Computed values

r2SCAN+rVV10 run on C4H7K3O12P2 [P-1] finished: electrons per atom (filled shells, P 3p) = 1.1, band centre from the valence band top (filled shells, P 3p) = -4.75 eV, electrons per atom (filled shells, O 2p) = 4.9, band centre from the valence band top (filled shells, O 2p) = -2.62 eV